Calculated properties

Rh3Pt5 (I4/mmm), neutral Rh vacancy (next to 10 Pt and 2 Rh), 32-atom cell
functional: N12
average DOS within approximately ±0.4 eV of the Fermi level: 1.644 states/eV per atom

HfTaCN (P3m1), Si substituting for C, 1 in 9
functional: r²SCAN+rVV10
average DOS within approximately ±0.4 eV of the Fermi level: 0.205 states/eV per atom

BaFeRhP$_{2}$ (I$\bar{4}$m2)
functional: DFT-r2SCAN
average DOS within approximately ±0.4 eV of the Fermi level: 0.438 states/eV per atom
isotropic shear modulus μ (Hill approximation): 58.21 GPa
E$_{Hill}$: 145.8 GPa
elastic stiffness c11: 208.9 GPa
elastic stiffness c12: 71.08 GPa
elastic stiffness c13: 54.94 GPa

Pd$_{6}$Ge$_{2}$S (P31m)
functional: r²SCAN+SOC
average DOS within approximately ±0.4 eV of the Fermi level: 0.385 states/eV per atom